- rhombohedral Sc3MnCo8 (space group R3m): r2SCAN net spin moment 1.19 μB/atom
- trigonal KPt(PO4)2 (space group P-3): r2SCAN magnitude of the Pt spin magnetic moment with spin-orbit coupling 0.15 μB, total ms (with SOC) 0.65 μB per formula unit
- triclinic SeF (space group P1): r2SCAN+rVV10 rigidity modulus 7.1 GPa, Young's modulus of elasticity 18.1 GPa, Poisson's ratio (μ) 0.27, density 3.98 g/cc, bulk modulus under hydrostatic loading 12.2 GPa, universal anisotropic index 2.5
- monoclinic Ba2Ag2Zn3 (space group C2/m): r2SCAN Vzz at the Ba nucleus -5.11 ×10²¹ V/m², barium electric field gradient (EFG) asymmetry parameter 0.21, unsigned quadrupole coupling constant (QCC) of Ba 29.2 MHz, highest-frequency Ba NQR line 14.7 MHz, Vzz at the Ag nucleus 10.6 ×10²¹ V/m², silver electric field gradient (EFG) asymmetry parameter 0.67
- hexagonal SrAuZn (space group P-6m2): r2SCAN Vzz at the Sr nucleus -3.49 ×10²¹ V/m², strontium electric field gradient (EFG) asymmetry parameter 0.00, unsigned quadrupole coupling constant (QCC) of Sr 25.8 MHz, highest-frequency Sr NQR line 4.29 MHz, Vzz at the Zn nucleus 7.86 ×10²¹ V/m², zinc electric field gradient (EFG) asymmetry parameter 0.00
- monoclinic KScP2Se7 (space group C2): r2SCAN+SOC spin-orbit-induced spin splitting in the valence band 9 meV, coefficient α of the SOC-induced valence-band spin splitting 0.34 eV Å, spin splitting of the conduction band 23 meV
- monoclinic ScUZr2N4 (space group P2/m): r2SCAN net spin moment 0.00 μB/atom
- tetragonal CaZnAl3 (space group I4mm): r2SCAN interband contribution to ε2 at 0.5 eV 15, interband contribution to ε2 at 0.75 eV 32, interband contribution to ε2 at 1 eV 30, interband contribution to ε2 at 1.25 eV 19, interband contribution to ε2 at 1.5 eV 22, interband contribution to ε2 at 2 eV 29
- Ca2NiAl3 (space group P63/mmc): r2SCAN nickel 3d occupation number per atom 8.9, centroid of the occupied Ni 3d PDOS (EF = 0) -1.79 eV, aluminum 3p occupation number per atom 2.7, centroid of the occupied Al 3p PDOS (EF = 0) -2.58 eV
- trigonal RbCdSbF6 (space group P3): r2SCAN DOS effective mass md* of the conduction band 4.0 m₀, effective conduction band density of states (300 K) 2e+20 cm^-3, energy difference between the first and second conduction bands 1.11 eV, mh* 7.9 m₀, hole DOS effective mass 14 m₀, Nv at 300 K 1.3e+21 cm^-3
- hexagonal Ba4SrInAl5 (space group P-6m2): r2SCAN Ba 5d PDOS at EF (states/eV/Ba atom) 0.61, Sr 4d PDOS at EF (states/eV/Sr atom) 0.80, In 5s PDOS at EF (states/eV/In atom) 0.011, In 5p PDOS at EF (states/eV/In atom) 2.10, Al 3p PDOS at EF (states/eV/Al atom) 0.45
- trigonal MgIrF6 (space group P312): r2SCAN B/G ratio 2.01, longitudinal sound velocity 4.50 km s⁻¹, transverse sound velocity 2.46 km s⁻¹, average sound velocity 2.75 km s⁻¹, Debye temperature 359 K, glass limit of κ_lat 1.0 W/mK